DFT results

As2 Cd4 P1 Rb1 (space group No. 166); HSE06; calculated Eg: 0.00 eV
La2RuAu3Al4 (space group P-4m2); r²SCAN; unscreened plasma frequency: 3.48 eV; square root of the mean-square Fermi velocity: 4.44 ×10⁵ m/s; λ × ρ0: 19.8 ×10⁻¹⁶ Ω m²; plasma frequency along the direction where it is lowest: 2.31 eV; maximum Drude plasma frequency: 3.94 eV; resistivity–mean free path product along the best axis: 15.6 ×10⁻¹⁶ Ω m²
BiMnSe3 (space group P21/m); r²SCAN+rVV10; Fermi-level density of states: 0.34 per eV per atom
O6 Ti1 W1 Zn2 (space group No. 146); r²SCAN+U; density of states effective mass for electrons: 3.3 m_e; effective conduction band density of states (300 K): 1.5e+20 cm^-3; spacing of the two lowest conduction bands in the spin channel of the CBM: 0.26 eV; effective mass of holes: 2.5 m_e; valence band DOS mass: 5.2 m_e; valence-band effective DOS at 300 K: 2.9e+20 cm^-3
Ca3Pd8Pt (space group R-3m); r²SCAN; unscreened Drude plasma energy: 3.17 eV; lowest bare plasma energy over all polarisations: 2.46 eV; energy of the lowest-lying plasmon: 8.84 eV; plasmonic figure of merit −ε′/ε″ at 633 nm: 0.47; fraction of incident sunlight absorbed by an opaque specimen: 37 %; luminous transmittance T_lum for a 10 nm thin film: 27 %
Cu1 In1 Te2 (space group No. 160); r²SCAN+rVV10; bulk modulus B: 50 GPa [measured: Cu1 In1 Te2 (chalcopyrite, I-42d): bulk modulus 36 GPa]
Al3 La5 Mg1 (space group No. 193); r²SCAN; abs. cross section per particle volume (small sphere in water, 400–700 nm): 19 μm²/μm³; abs. cross section per particle volume (small sphere in water, 700–1350 nm): 4.5 μm²/μm³
Ag1 Cl5 K2 Mn1 (space group No. 36); r²SCAN+U+rVV10; E_above_hull: 32 meV per atom; ρ_calc: 3.09 g/cc
Lu1 Ni1 O3 Rb1 (space group No. 63); r²SCAN+U; mean atoms-in-molecules (AIM) charge on Rb: 0.85 e; mean atoms-in-molecules (AIM) charge on Lu: 2.15 e; mean atoms-in-molecules (AIM) charge on Ni: 1.11 e; mean atoms-in-molecules (AIM) charge on O: -1.37 e
TiV2C2 (space group Immm); r²SCAN; abs. cross section per particle volume (small sphere in water, 400–700 nm): 15 μm²/μm³; abs. cross section per particle volume (small sphere in water, 700–1350 nm): 5.3 μm²/μm³
Ba6BiTe2I3 (space group C2/m); r²SCAN+rVV10; worst-axis ρ0λ: 36.9 ×10⁻¹⁶ Ω m²
Ca2MnCr2O8·2H2O (space group No. 2); r²SCAN+U; electron m* at 12° relative to [101]: 6.6 m_e; conduction-band effective mass at 3° to the b direction: 18 m_e
Ni4 Pt3 V2 (space group No. 2); r²SCAN; E_form: -0.31 eV per atom
LaRh4Bi (space group F-43m); r²SCAN; unscreened Drude plasma energy: 3.54 eV; energy of the lowest-lying plasmon: 10.69 eV; plasmonic figure of merit −ε′/ε″ at 633 nm: 0.44; fraction of incident sunlight absorbed by an opaque specimen: 33 %; luminous transmittance T_lum for a 10 nm thin film: 21 %; average imaginary part of the interband relative permittivity (800–2500 nm): 73
Mn1 Pt8 (space group No. 139); r²SCAN; single-crystal elastic constant C11: 376 GPa; single-crystal elastic constant C12: 163 GPa; single-crystal elastic constant C13: 214 GPa; single-crystal elastic constant C33: 326 GPa; single-crystal elastic constant C44: 106 GPa; single-crystal elastic constant C66: 63.2 GPa
C8H18N2NiS2 (space group No. 7); r²SCAN+rVV10; E_form: -0.14 eV per atom
Bi3 In1 Na4 Te8 (space group No. 166); r²SCAN+rVV10; number of electrons in occupied 6s states per Bi atom: 2.0; Bi 6s-band center vs. VBM (occupied states): -10.23 eV; number of electrons in occupied 6p states per Bi atom: 2.5; number of electrons in occupied 5s states per In atom: 1.1; In 5s-band center vs. VBM (occupied states): -5.30 eV; number of electrons in occupied 5p states per In atom: 1.7
C8H9NO9Zn (space group P-1); r²SCAN+rVV10; hole mass mh at 12° off the b-axis: 5.8 m_e; m*h (27° off [10−1]): 20 m_e; m*h (14° off [101]): 38 m_e
Co1 Ge3 V12 (space group No. 47); r²SCAN; E_form: -0.32 eV per atom
Cs1 In1 Te2 (space group No. 15); r²SCAN+rVV10; number of electrons in occupied 5p states per Cs atom: 6.0; Cs 5p-band center vs. VBM (occupied states): -8.30 eV; number of electrons in occupied 5s states per In atom: 1.1; In 5s-band center vs. VBM (occupied states): -5.54 eV; number of electrons in occupied 5p states per In atom: 1.8; number of electrons in occupied 5s states per Te atom: 1.7
Mg2 Pd9 Te1 (space group No. 123); r²SCAN; ε′(633 nm): -4.6; imaginary permittivity ε″ at 633 nm: 23
La1 Si3 Y1 (space group No. 63); r²SCAN; shortest Si–Si bond length: 2.35 Å; shortest Y–Si bond length: 2.93 Å; shortest La–Si bond length: 3.17 Å
O5 Pr9 Sb5 (space group No. 85); r²SCAN+rVV10; ε′(633 nm): 12; imaginary permittivity ε″ at 633 nm: 6.1
C14H12N2NiO2 (space group No. 14); r²SCAN+rVV10 shifted to the HSE06 gap; refractive index n (λ → ∞): 1.94; optical dielectric constant: 3.75; refractive index n (λ = 589 nm): 2.03; double refraction at long wavelengths: 0.624; optical anisotropy Δn (589 nm): 0.739; Abbe number: 12